{"compound": "PbZrO4", "space_group": "I41/a", "system": "(001) surface", "method": "the study of adsorption in HSE06+D4 (starting from r2SCAN's structures)", "adsorption energy of H by HSE06+D4 [eV]": -1.58}
{"compound": "Zr3NiC", "space_group": "No. 63", "system": "(011) surface plane", "method": "the study of adsorption in HSE06+D4 (starting from r2SCAN's structures)", "adsorption energy of H by HSE06+D4 [eV]": -1.33, "adsorption energy of OH by HSE06+D4 [eV]": -2.59, "adsorption energy of H less that of OH by HSE06+D4 [eV]": 1.26}
{"compound": "K2Fe4O7", "space_group": "P-31m", "system": "(10-10) surface", "method": "the study of adsorption in HSE06+D4 (starting from r2SCAN's structures)", "adsorption energy of H by HSE06+D4 [eV]": 0.37}
{"compound": "Zr9S2", "space_group": "No. 141", "system": "(001) surface plane", "method": "the study of adsorption in HSE06+D4 (starting from r2SCAN's structures)", "remark": "on one of two sides that nearly tie", "adsorption energy of H by HSE06+D4 [eV]": -1.36}
{"compound": "HfCuGeAs", "space_group": "No. 129", "system": "(112) surface plane", "method": "the study of adsorption in HSE06+D4 (starting from r2SCAN's structures)", "adsorption energy of H by HSE06+D4 [eV]": -0.75}
{"compound": "Mg4Zr", "space_group": "No. 139", "system": "(001) surface plane", "method": "the study of adsorption in HSE06+D4 (starting from r2SCAN's structures)", "adsorption energy of H by HSE06+D4 [eV]": 0.08, "adsorption energy of S by HSE06+D4 [eV]": -2.61, "adsorption energy of H less that of S by HSE06+D4 [eV]": 2.68}
{"compound": "Sr2Pd3Sb3", "space_group": "No. 71", "system": "(001) surface plane", "method": "the study of adsorption in HSE06+D4 (starting from r2SCAN's structures)", "remark": "on one of two sides that nearly tie", "adsorption energy of H by HSE06+D4 [eV]": 0.16, "adsorption energy of H less that of CO by HSE06+D4 [eV]": 0.64}
{"compound": "Ti4Cr2Ge5", "space_group": "No. 72", "system": "(110) surface plane", "method": "the study of adsorption in HSE06+D4 (starting from r2SCAN's structures)", "adsorption energy of H by HSE06+D4 [eV]": -0.33}
{"compound": "Cu2HgSnSe3S", "space_group": "No. 8", "system": "(221) surface plane, slab: large", "method": "the study of adsorption in HSE06+D4 (starting from r2SCAN+rVV10's structures)", "remark": "on one of two sides that nearly tie", "adsorption energy of H by HSE06+D4 [eV]": -0.18}
{"compound": "TiW3", "space_group": "No. 225", "system": "(110) surface plane", "method": "the study of adsorption in HSE06+D4 (starting from r2SCAN's structures)", "adsorption energy of H by HSE06+D4 [eV]": -1.27}
{"compound": "Na4MnO4", "space_group": "No. 2", "system": "(011) surface plane", "method": "the study of adsorption in HSE06+D4 (starting from r2SCAN's structures)", "adsorption energy of H by HSE06+D4 [eV]": -0.99}
{"compound": "Hf4NiN2", "space_group": "Cmcm", "system": "(130) surface", "method": "the study of adsorption in HSE06+D4 (starting from r2SCAN's structures)", "adsorption energy of H by HSE06+D4 [eV]": -1.35}